Q: What does B3LYP-D4/C-PCM give for cleavage of the Si–O bond in Si(CH3)2(OH)-OSiH3, a molecular model of low-k organosilicate glass, by aqueous H3PO4 + H3O⁺ (1 M pre-complexed etchant, +3 explicit H2O, direct reaction, no adduct formed) (remark: this method missed its lab check)?
A: The Gibbs energy rise at 25 °C (between the two points that set ωB97M-V's barrier) is 88.1 kJ/mol.

Q: What does r2SCAN-D4//ωB97X-D3(BJ) give for the gas-phase dissociative electron attachment e⁻ + Cu(acac)(py) → Cu(acac)⁻ + pyridine (acac: acetylacetonato, py: pyridine) (remark: not checked against measurements)?
A: The thermochemical threshold energy at 0 K is 1.04 eV.

Q: What does optB86b-vdW on r2SCAN geometries give for platinum diffusion by exchange with a vacancy in IrAl [Pm-3m, #221] (substituting for Al, as a complex with a vacant Al site) (remark: the same calculation in r2SCAN missed its lab check; may not be converged with the cell's size; an upper bound)?
A: The activation energy of diffusion at a fixed vacancy concentration is 2.72 eV.

Q: What does rev-vdW-DF2 give for W(CH3)6 adsorbed on the silicon-terminated (112) face of tetragonal WSi2 already carrying 14.5 silicon adatoms per square nanometer (A = 1.24 nm²) (remark: an adsorbed state may be short-lived; the search may have missed a lower arrangement of the layer)?
A: The shortest bond from adsorbate W to surface Si is 2.73 Å and the longest W-C bond length within the adsorbate is 2.26 Å.

Q: What does HSE06 give for a phosphorus-for-silicon substitution paired with a vanadium-for-silicon substitution in 4H-silicon carbide (4H polytype, charge 0, spin 1, on the quasi-cubic site of Si and the quasi-cubic site of Si, about C1 symmetry, nucleus: Si with 4 C at 1.85 to 1.90 Å, 3.04 Å from the atom with the most spin)?
A: The net spin on the atom (in its Voronoi cell) is 0.007 electrons, the net s spin on the atom (in its PAW sphere) is 0.003 electrons and the net p spin on the atom (in its PAW sphere) is 0.003 electrons.

Task: estimate the RPBE on r2SCAN geometries result for the point defect Fe_{Si} in titanium silicon carbide [P63/mmc, #194] (remark: not checked against measurements).
Answer: solution energy (against bulk Fe and bulk Si) 1.39 eV

Q: What does ωB97X-D3(BJ) give for the gas-phase ligand exchange via proton transfer WCl6 + CH3C(O)OH → W(CH3C(O)O)Cl5 + HCl?
A: The W-Cl distance (reacting bond in the first reactant) is 2.27 Å, the W-Cl Mayer bond order (reacting bond in the first reactant) is 1.17, the Hirshfeld charge on the W in the first reactant is 0.57 e, the H-O distance (reacting bond in the second reactant) is 0.97 Å and the H-O Mayer bond order (reacting bond in the second reactant) is 0.95.

Task: estimate the HSE06 (partly with r2SCAN force constants) + T-matrix and Boltzmann transport result for the point defect Cu_{i} in α-aluminum oxide (net charge +2, 1 unpaired e⁻, 1E20 defects/cc, free-carrier scattering omitted) (remark: the same calculation in r2SCAN missed its lab check on dopants that give free carriers; the defect's scattering is probably a little low; leaves out scattering by the defect's spin or reorientation).
Answer: mean phonon-defect scattering rate (2 THz) 3.6 ns⁻¹, mean phonon-defect scattering rate (3 THz) 23 ns⁻¹, mean phonon-defect scattering rate (4 THz) 97 ns⁻¹, mean phonon-defect scattering rate (6 THz) 240 ns⁻¹, mean phonon-defect scattering rate (8 THz) 210 ns⁻¹ and mean phonon-defect scattering rate (12 THz) 200 ns⁻¹

Q: What does TASK give for the O interstitial near the SiO2/Si(001) interface (model 3) (interface 1, 0.1 Å deep in Si, 2 bonded Si neighbours when charged 0, 2 when charged -2) (remark: one site in one model; a metastable level in HSE06; its rebonding leaves an atom further out short of a bond; the same calculation in HSE06 missed its lab check)?
A: The transition level above valence band of Si (-1/-2) is 0.94 eV.

Task: estimate the r²SCAN result for F GB diffusion in fcc Rh (along the Σ3(111)[1-10] STGB) (remark: this method missed its lab check).
Answer: migration barrier of the pair of substitutional F and a vacancy on Rh sites (along [1-10]) 1.77 eV, migration barrier of the pair of substitutional F and a vacancy on Rh sites (along [11-2]) 1.77 eV, migration barrier of the interstitial F (along [1-10]) 0.84 eV and migration barrier of the interstitial F (along [11-2]) 0.84 eV

Task: estimate the RPBE//r2SCAN+rVV10 result for the reaction O-InMe2* + MeOH → O-InMe(OMe)* + CH4 (co-reactant's ligand exchange; following O-H* + InMe3 → O-InMe2* + CH4; the grafted In is bonded to one O and one OH of the surface) on α-cristobalite SiO2(101) with 4.9 single silanols per nm² (1.63 nm² cell) (remark: not checked against measurements).
Answer: adsorption energy before reaction (negative if bound) -0.36 eV, reaction energy (from the separated reactants to the separated products) -0.86 eV, reaction energy (from the separated reactants to the adsorbed products, before desorption) -0.76 eV and desorption energy of the gaseous product -0.11 eV

Task: estimate the LAK on r2SCAN geometries result for an O atom (bonded to 2 In, 1 Ga and 1 Zn; 3.85 Å from the defect) at an O vacancy holding one H (charge +1; as H on metal; the missing O was bonded to 3 In and 1 Zn; nearest metals In at 2.0 Å, Zn at 2.0 Å, In at 2.3 Å, In at 2.4 Å and Ga at 3.2 Å) in amorphous In-Ga-Zn oxide (In:Ga:Zn = 2:1:1) (remark: such values missed their lab check; a learned potential made the glass).
Answer: quadrupole coupling C_Q of ¹⁷O -2.56 MHz

Task: estimate the B3LYP-D4/C-PCM with 12 explicit outer waters result for the neutral complex [CrO2(C3H3O4)(OH)(H2O)] in water (trigonal bipyramidal, singlet, ligand bound by 1 carboxyl O, protonated at carboxyl O; ligand, in any protonation state: malonate) (remark: a species may have a lower form).
Answer: mean bond length from Cr to the ligand's carboxyl O 1.971 Å, mean bond length from Cr to oxo 1.568 Å, mean bond length from Cr to hydroxide 1.789 Å, mean bond length from Cr to water 1.989 Å, number of hydrogen bonds donated to the outer waters 4 and number of hydrogen bonds accepted from the outer waters 4

Q: What does rev-vdW-DF2 give for the band of the antisymmetric deformation of CH3 bonded to Ga and Mo (the lower in wavenumber of 2 such; one mode per cell) at the reacting site after the step GaMe3 → GaMe2* + Me* on clean Mo(110) surface (simulation cell of 1.1 nm²) (remark: not checked against measurements; the product may have lower forms)?
A: The infrared intensity (per cell, field normal to the surface) is 0.0 km/mol.

Task: estimate the LAK on r2SCAN geometries result for an In atom (bonded to 5 O; to 6 O without the defect; 2.63 Å from the defect) at an O vacancy (charge +2; the missing O was bonded to 2 In and 1 Zn; nearest metals Zn at 2.2 Å, In at 2.6 Å, In at 2.6 Å, Zn at 2.9 Å and In at 3.1 Å) in amorphous In-Ga-Zn oxide (In:Ga:Zn = 3:1:2) (remark: such values missed their lab check, which had only other elements; a learned potential made the glass).
Answer: quadrupole coupling C_Q of ¹¹⁵In -279 MHz

Task: estimate the r2SCAN on HSE06 geometries result for the C_{O}-Ti_{Hf} complex in ferroelectric orthorhombic hafnia (charge +1, spin 1/2, on the O site with 3 Hf at a mean 2.10 Å, about C1 symmetry, nucleus: Ti with 6 O at 1.92 to 2.20 Å and 1 C at 1.94 Å, part of the defect, 1.94 Å from the atom with the most spin) (remark: not checked against measurements; this charge is never the stable one; the electron may be partly the host's own).
Answer: quadrupole coupling eQVzz/h of ⁴⁷Ti -54.5 MHz

Q: What does DD-PBE0 on HSE06 geometries give for the point defect Ti_{i} in ZB gallium arsenide (charge +2, spin 1, about C3v symmetry, nucleus: Ga with 4 As at 2.36 to 2.53 Å and 1 Ti at 2.71 Å, 2.71 Å from the atom with the most spin)?
A: The net spin on the atom (in its Voronoi cell) is 0.024 electrons.

Task: estimate the r2SCAN with half a core hole result for an O atom (neighbours Ga at 1.83 Å (which has 4 O), Ga at 1.85 Å (4 O), Zn at 2.05 Å (4 O)) in amorphous Ga-Zn-O with Ga:Zn = 1:1 (non-defective cell, melt-quench realization 3, spectrum broadened by 1 eV, photon energies calibrated using the experimental ZnO peak) (remark: such values missed their lab check; a learned potential made the glass).
Answer: onset of the O K-edge absorption (where the cross-section reaches 0.25 Mb) 532.81 eV, centroid of the O K-edge absorption (over 528 to 548 eV) 539.18 eV, peak energy of the O K-edge absorption (1st of 2 peaks) 536.1 eV and peak energy of the O K-edge absorption (2nd of 2 peaks) 538.0 eV

Q: What does HSE06 on r2SCAN geometries give for an O atom (bonded to 2 In and 2 Ga; to 2 In and 1 Ga without the defect; 2.48 Å from the defect) at an O vacancy holding one H (charge -1; as H on metal; the missing O was bonded to 1 In and 3 Ga; nearest metals Ga at 1.7 Å, Ga at 1.9 Å, Ga at 2.2 Å, In at 2.5 Å and Ga at 3.4 Å) in amorphous In-Ga-O with In:Ga = 1:2 (remark: such values missed their lab check; a learned potential made the glass; it may ionize in a larger cell; metals trap two of the electrons, and in HSE06 such forms are almost never as stable as charge +1)?
A: The quadrupole coupling C_Q of ¹⁷O is -2.87 MHz.

Q: What does r²SCAN give for O interstitial defect in the vicinity of the orthorhombic Hf0.5Zr0.5O2(100)/a-SiO2 interface (3.0 Å into the orthorhombic Hf0.5Zr0.5O2 from interface 2, bonded to 1 Hf + 2 Zr at charge +1, bonded to 1 Hf + 2 Zr at charge -2, Fermi level at the VBM of orthorhombic Hf0.5Zr0.5O2, against O2 molecules) (remark: one site in one model; the defect moves or rebonds away from this site; its depth differs with its charge; not checked against measurements)?
A: The formation energy (charge -1) is 3.18 eV and the formation energy (charge -2) is 4.28 eV.

Q: What does HSE06-D3(BJ)//r2SCAN+rVV10 give for the etch reaction CuCl(s) + HBr(g) → CuBr(g) + HCl(g) of CuCl (bulk) [F-43m] (remark: only r2SCAN+rVV10 has a lab check's verdict)?
A: The overall reaction energy per atom removed is 2.32 eV.

Q: What does r2SCAN+rVV10 on rescaled rev-vdW-DF2 geometries give for a subsurface H interstitial at the Ru(10-15) stepped surface (1.0 H nm⁻², minimum-energy site for 2.15 Å ≤ depth ≤ 4.3 Å)?
A: The absorption energy (H taken from gaseous ½ H2, negative if exothermic) is 0.30 eV.

Task: estimate the RPBE//rev-vdW-DF2 result for SiHCl3 adsorbed on Si-terminated TaSi2(10-12) precovered with 7.9 CH3 per nm² (1.53 nm² cell) (remark: the same calculation in rev-vdW-DF2 missed its lab check on clean surfaces; the surface itself rearranges; an adsorbed state may be short-lived; the layer has a lower arrangement that the search missed).
Answer: change in adsorption energy from the clean surface (positive if weaker) -0.09 eV

Task: estimate the ωB97M-V//ωB97X-D3(BJ) result for gas-phase fragmentation of the Fe(CO)3(PF3)⁻ anion to Fe(CO)3⁻ and neutral PF3 (remark: not checked against measurements; a ground state's spin is unsure).
Answer: dissociation energy at 0 K 2.14 eV

Q: What does DD-r2SCAN give for the point defect C_{La} in hexagonal lanthana [P-3m1, #164] (net spin moment: 0 μB for charge +1, 1 μB for charge 0) (remark: one charge is never the lowest (negative U))?
A: The mass-weighted displacement ΔQ between the charge states (+1/0) is 3.41 amu^½ Å and the largest displacement of an atom between the charge states (+1/0) is 0.19 Å.

Q: What does r2SCAN+rVV10 with HSE06 band edges + a polaron self-interaction correction give for Hf on Cd's site in zinc-blende CdTe [F-43m]?
A: The zero phonon line (hole capture at charge +1) is 1.19 eV, the relaxation energy (hole capture at charge +1) is 0.17 eV, the mean phonon energy (hole capture at charge +1) is 16 meV, the lower bound on the Huang Rhys factor (hole capture at charge +1) is 10.6, the classical barrier to nonradiative capture (hole capture at charge +1) is 1.50 eV and the emission width at 300 K (hole capture at charge +1) is 0.23 eV.

Task: estimate the HSE06 result for the Ge_{Ga}-Li_{Ga} complex in wurtzite gallium nitride (charge 0, spin 1/2, about Cs symmetry, nucleus: Li with 3 N at 1.95 to 2.01 Å, part of the defect, 2.43 Å from the atom with the most spin).
Answer: isotropic ⁷Li hyperfine coupling a -5.58 MHz, axial ⁷Li hyperfine coupling b (A∥ = a + 2b) 2.63 MHz, quadrupole coupling eQVzz/h of ⁷Li -0.38 MHz, field-gradient asymmetry η 0.32, net spin on the atom (in its Voronoi cell) 0.022 electrons and net s spin on the atom (in its PAW sphere) -0.001 electrons

Q: What does r2SCAN+rVV10 give for the reaction Al-O + H2 → Al-H + H-O of one molecule with one Al-O bond in amorphous Al3O3N (at one 1.9 Å bond picked for a low transition state, with the attacked Al bonded to 5 O, and the leaving O to 3 Al at angles of 122° and 145° to the bond) (remark: this method missed its lab check on reaction energies; a learned potential made the glass; the search is unsure in glasses with a metal; the molecule falls apart with no barrier)?
A: The reaction energy (from the free gas and the empty glass, negative if favourable) is 1.00 eV.

Task: estimate the HISS result for Pb on Ga's site in beta-Ga2O3 [C2/m] (on the Ga site with 6 O neighbours at a mean 2.00 Å, net spin 0 μB at charge +1 and 1 μB at charge 0) (remark: one charge is never the lowest (negative U); the host also self-traps holes; such barriers missed their lab check, and real ones can be far lower).
Answer: classical capture barrier from the configuration-coordinate curves (hole capture at charge 0) 1.55 eV

Task: estimate the RPBE-D3(0) on r2SCAN+rVV10 geometries result for a single Ne atom on a freestanding 1H-WSe2 monolayer with one Se vacancy in the top surface (remark: r2SCAN+rVV10 missed its lab check on the few such cases measured; bonds of the sheet break open; new bonds form within the sheet; partly strain, at r2SCAN+rVV10's lattice constant).
Answer: energy relative to the free gas (at the transition state for passing through) 7.40 eV, barrier to pass through the sheet from its physisorption well on the upper side 7.46 eV and barrier from its well within the opening to the highest point of its way through 4.41 eV

Task: estimate the RPBE//rev-vdW-DF2 result for adsorbed SiH3SiHSiH3 on Me-amd-precovered (3.2 nm⁻²) Co/Si-terminated CoSi(100) (1.56 nm² cell, Me-amd: N,N'-dimethylacetamidinate) (remark: the same calculation in rev-vdW-DF2 missed its lab check on clean surfaces; the layer has a lower arrangement that the search missed).
Answer: formation energy (against SiH4(g) and H2(g)) 2.50 eV

Q: What does binary-encounter-Bethe (BEB) theory on G0W0 levels//ωB97X-D3(BJ) give for gaseous Si(NMe2)2(OH) (name: bis(dimethylamido)(hydroxo)silicon) (remark: not checked against measurements)?
A: The total electron-impact ionization cross section at 8 eV is 0.109 Å², the total electron-impact ionization cross section at 10 eV is 0.740 Å², the total electron-impact ionization cross section at 12 eV is 1.60 Å², the total electron-impact ionization cross section at 15 eV is 3.62 Å², the total electron-impact ionization cross section at 20 eV is 8.46 Å² and the total electron-impact ionization cross section at 30 eV is 15.6 Å².